Computed values

HSE06 run on CuLaTeSe (P2₁/c), (112) surface plane, terminated by Te (out of La₂CuTeSe) over La₂CuSe (out of La₂CuTeSe) and Se, from the bulk band edges finished: electron affinity = 4.13 eV
r2SCAN run on TaCrMg₂N₄ (P2/m), neutral vacancy on the Mg sublattice, Wyckoff position 1e at (0.5, 0.5, 0), Mg-rich limit finished: formation energy = 4.32 eV